Calculated properties

Compound	Symmetry	Case	Functional	N(E) within ~0.2 eV of E_F [states/eV per atom]
VRuNiGa	I-4m2	(100) surface, 5.7 Å film	hybrid DFT (HSE06)	0.477
NiYb	-	(010) slab, ≈10 Å thick, Ni → Cu substitution at the outermost Ni sites	DFT (r2SCAN)	0.519